Al3Na7O8 (No. 2) / a fit to the RPA's screening (on r²SCAN's bands) / inverse screening length μ 1.29 Å⁻¹
O2RbSc (No. 194) / a fit to the RPA's screening (on r²SCAN's bands) / inverse screening length μ 1.42 Å⁻¹
zinc succinate (No. 15) / a fit to the RPA's screening (on r²SCAN's bands) / inverse screening length μ 1.39 Å⁻¹
BaSc2Te4 (No. 62) / a fit to the RPA's screening (on r²SCAN's bands) / inverse screening length μ 1.19 Å⁻¹